Within DFT-r2SCAN, Cu11Zn3GeS15 [P31m, #157] is found to have a plasma frequency anisotropy ω_p,mid/ω_p,max along the principal axes of 1, a flat-surface solar absorptance of 72 %, a light transmittance τ_v of a layer of thickness 200 nm under daylight illumination of 6 %, a LSPR quality factor −ε′/ε″ (λ = 555 nm) of 0.00, a reflectance R at λ = 555 nm of 22 % and a polarised reflectance contrast ΔR at 555 nm of 11 points.
KW2N4 [Pmm2, #25] was studied in DFT-r2SCAN, where its plasma frequency anisotropy ω_p,mid/ω_p,max along the principal axes equals 0.65, its flat-surface solar absorptance equals 72 %, its light transmittance τ_v of a layer of thickness 200 nm under daylight illumination equals 3 %, its LSPR quality factor −ε′/ε″ (λ = 555 nm) equals 0.00, its reflectance R at λ = 555 nm equals 20 % and its polarised reflectance contrast ΔR at 555 nm equals 15 points.
Within DFT-r2SCAN, SnTaSe2 [P63/mmc] is found to have a plasma frequency anisotropy ω_p,mid/ω_p,max along the principal axes of 1, a flat-surface solar absorptance of 50 %, a light transmittance τ_v of a layer of thickness 10 nm under daylight illumination of 47 %, a LSPR quality factor −ε′/ε″ (λ = 633 nm) of 0.09, a reflectance R at λ = 633 nm of 49 % and a polarised reflectance contrast ΔR at 633 nm of 18 points.
Within DFT-r2SCAN, RuIr3O8 [Immm, #71] is found to have a plasma frequency anisotropy ω_p,mid/ω_p,max along the principal axes of 0.92, a flat-surface solar absorptance of 59 %, a light transmittance τ_v of a layer of thickness 10 nm under daylight illumination of 75 %, a LSPR quality factor −ε′/ε″ (λ = 633 nm) of 0.28, a reflectance R at λ = 633 nm of 35 % and a polarised reflectance contrast ΔR at 633 nm of 25 points.